- RhAl (space group Pm-3m), free-standing (110) slab, 0.63 nm thick,, slab of 3 atomic layers, ordered O adlayer (8 atoms/nm²) on the top surface, 300 K, transport along [001]: RPBE on rescaled r2SCAN geometries (remark: not checked against measurements) ballistic conductance per width 5.38 G₀/nm, ballistic conductance per cross-sectional area 0.651 ×10¹⁵ S/m², ratio to the bulk's ballistic conductance per area 1.36, ratio to the bulk's conductivity (at the same constant relaxation time) 0.881, ratio to the clean film's ballistic conductance (along the same crystal direction) 0.819
- NiAl (space group Pm-3m), free-standing (110) slab, 1.21 nm thick,, slab of 6 atomic layers, ordered O adlayer (8.6 atoms/nm²) on the top surface, 300 K, transport along [1-10]: PBEsol on rescaled r2SCAN geometries (remark: not checked against measurements) ballistic conductance per width 7.70 G₀/nm, ballistic conductance per cross-sectional area 0.491 ×10¹⁵ S/m², ratio to the bulk's ballistic conductance per area 0.476, ratio to the bulk's conductivity (at the same constant relaxation time) 0.321, ratio to the clean film's ballistic conductance (along the same crystal direction) 0.552